Calculated properties

[Stillinger-Weber (force field)] Zn2SSe in I-42d, +1% biaxial strain in the (110) plane, other dimensions held: E_strain = 2.567 meV/atom, half-trace of the in-plane stress tensor (compression negative) = 1.881 GPa
[rVV10] dehydroxylated pyrophyllite (Al2Si4O11) in P-1, uniaxially strained by -0.75% along [010]: E_strain = 0.350 meV/atom, σ (uniaxial, tension positive) = -1.131 GPa
[r²SCAN] CdCN2 in R-3m, +1.5% biaxial strain in the (11-20) plane: E_strain = 3.413 meV/atom, half-trace of the in-plane stress tensor (compression negative) = 2.865 GPa
[GGA-PBEsol] YScIn2N4 in R-3m, under uniaxial strain of +1.6% in the [0001] direction, other dimensions fixed: E_strain = 3.036 meV/atom, σ (uniaxial, tension positive) = 5.152 GPa